Simulation summary

Crystal & Space group & Case & Method & Remark & Result \\
\hline
clean Ru(0001) surface & - & reaction Hf(NMe2)4 → C8H23HfN4* + H* (by C-H scission; Hf(NMe2)4 = tetrakis(dimethylamido)hafnium), 1.01 nm² of surface per supercell & rev-vdW-DF2//r2SCAN+rVV10 & r2SCAN+rVV10 missed its lab check on barriers; crowded by its periodic images & activation energy from the adsorbed state 0.40 eV; apparent activation energy relative to the separated reactants -2.84 eV \\
a-In–Ga–Zn–O with cation ratio In:Ga:Zn = 2:2:1 & - & O atom (bonded to 2 In and 1 Ga at 1.84 to 2.23 Å), defect-free, melt-quenched sample 8 & HSE06 on r2SCAN geometries & such values missed their lab check; a learned potential made the glass & oxygen-17 quadrupolar coupling C_Q 3.23 MHz \\
OH-terminated 4H-SiC(0001) (one OH per surface Si atom) & - & aniline adsorbed, 0.98 nm² of surface per supercell & ωB97M-V//r2SCAN+rVV10 & not checked against measurements; on the hexagonally stacked one of this polytype's two terraces & ΔE$_{ads}$ for the molecularly adsorbed state (negative = stable) -0.67 eV \\
gas-phase dissociation MgMeCl → MgCl + CH3 & - & - & CCSD(T)//ωB97X-D3(BJ) & not checked against measurements & bond dissociation energy (BDE) at 0 K 2.74 eV \\
HfSb2 & P4/nmm & r2SCAN structure & r²SCAN & - & ballistic conductance per unit area across the (001) plane 0.203 ×10¹⁵ S/m²; ballistic conductance per unit area across the (100) plane 0.486 ×10¹⁵ S/m²; ballistic conductance per unit area across the (110) plane 0.439 ×10¹⁵ S/m²; ballistic conductance per unit area across the (101) plane 0.449 ×10¹⁵ S/m²; ballistic conductance per unit area across the (111) plane 0.426 ×10¹⁵ S/m² \\
amorphous In-Ga-Zn oxide (In:Ga:Zn = 3:1:2) & - & O atom (bonded to 3 In and 1 Zn at 1.92 to 2.23 Å), defect-free, quenched sample 1 & HSE06 on r2SCAN geometries & such values missed their lab check; a learned potential made the glass; the sign means little, as η is near 1 & oxygen-17 quadrupolar coupling C_Q -1.51 MHz \\
gaseous V(OiPr) & - & name: isopropoxovanadium & PBE0-D3(BJ)//ωB97X-D3(BJ) & not checked against measurements & vertical ionization energy 6.59 eV; adiabatic IE 6.34 eV; EA_v 0.49 eV; adiabatic electron affinity 0.57 eV; anion vertical detachment energy 0.61 eV \\
gas-phase dissociation InH3(OMe2) → InH2(OMe2) + H & - & - & ωB97M-V//ωB97X-D3(BJ) & not checked against measurements & bond dissociation energy (BDE) at 0 K 3.16 eV \\
gas-phase reaction SnBr3 → SnBr2 + Br & - & - & a collision-limit estimate on ωB97M-V//PBE0-D3(BJ) & not checked against measurements & log10 of an upper bound on the high-pressure rate constant in s⁻¹ at 200 °C 1.5; log10 of an upper bound on the high-pressure rate constant in s⁻¹ at 300 °C 4.1; log10 of an upper bound on the high-pressure rate constant in s⁻¹ at 400 °C 6.0 \\
Pd on Rh(110) in pseudomorphic registry & - & - & RPBE & the same calculation in r2SCAN+rVV10 missed its lab check on wetting; this method wrongly makes the bulk metal magnetic & per-atom energy of deposited monolayer 1 relative to the unstrained bulk metal (negative if the film wets the substrate) -0.36 eV; layer 2 addition energy per atom, relative to the equilibrium bulk metal -0.06 eV; layer 3 addition energy per atom, relative to the equilibrium bulk metal 0.06 eV; γ(1 ML/substrate) − γ(bare substrate), with μ$_{metal}$ = E$_{bulk}$ -0.55 J/m^2 \\
splitting of Ti(OH)$_3$-OTi(OH)$_3$ (model cluster for TiO$_2$) at its Ti–O bond by aqueous HF with two etchant molecules taking part & - & 3 extra explicit H2O, [preassociated etchant] = 1 M, via initial coordination of the entering group to the metal & LC-ωPBE-D3(BJ)/SMD//B3LYP-D4 & this method missed its lab check; includes the metal's uptake of water; the metal may hold too few waters; forms with a further bridge, which can be much lower, were left out & G$_{rel}$ of intermediate 3 (bond intact, new non-H2O ligand on metal, zero at separated reactants, 25 °C) -61.2 kJ/mol; ΔG(TS4) vs. separated reactants (H transfer, 25 °C) -29.4 kJ/mol; Gibbs energy of the fourth intermediate relative to the separated reactants (with the bond whole and a new group other than water on the metal, 25 °C) -36.5 kJ/mol; Gibbs free energy at 25 °C of the fifth transition structure (breaking Ti–O bond) referenced to the infinitely separated reactants -33.0 kJ/mol; ΔG$_{PC}$ relative to isolated reactants (T = 25 °C) -42.3 kJ/mol \\
gas-phase reaction AlI3 + H2S → AlI2(SH) + HI & - & - & PBE0-D3(BJ) & not checked against measurements; the saddle lies below the separated products; the barrier from the reactants' complex may be much higher & ΔH‡ (298 K), one step, relative to separated reactants 5.1 kJ/mol; activation entropy at 298 K and 1 bar for a single step, relative to separated reactants -135 J/(mol K) \\
gas-phase ion-pair dissociation e⁻ + SiOBr$_2$ → SiOBr⁺ + Br⁻ + e⁻ & - & - & B2GP-PLYP-D3(BJ)//ωB97X-D3(BJ) & not checked against measurements & thermodynamic threshold energy at 0 K 9.28 eV \\
rhombohedral perovskite LaAlO$_3$ & - & oxygen divacancy (V$_{\mathrm{O}}$–V$_{\mathrm{O}}$), charge-state-specific ground-state geometry & DD-r2SCAN & rough, as the host's stress is far from linear; the supercell may bias an open shell's anisotropy; not checked against measurements & min eig(P$_{ij}$), elastic dipole tensor, q = +1, E$_F$ − E$_{VBM}$ = 0 (positive for expansion) -3.4 eV; middle eigenvalue of the elastic dipole tensor, charge state +1, E$_F$ at the valence band maximum (positive for lattice expansion) -1.1 eV; maximum eigenvalue of the elastic dipole tensor P$_{ij}$ for q = +1 and E$_F$ = E$_{VBM}$ (positive = expansive) 0.0 eV \\
α-AlF3(01-12) with one added AlF3 unit & - & reaction Al* + F* + Hhfac(g) → Al(hfac)* + HF(g) at the added Al atom (originally bonded to 5 F), 1.92 nm² cell & HSE06-D3(BJ)//r2SCAN+rVV10 & not checked against measurements; a state may be metastable & reaction energy for uptake of the ligand -0.37 eV \\
alpha-CaF$_2$ & - & La at the Ca position (La$_{\mathrm{Ca}}$), charge-state-specific ground-state geometry & r²SCAN & not checked against measurements & transition level ε(+/0) measured from the VBM 7.38 eV; pressure derivative of the (+1/0) level position above the valence-band maximum 17 meV/GPa; pressure coefficient of E$_C$ − ε(+1/0) 50 meV/GPa \\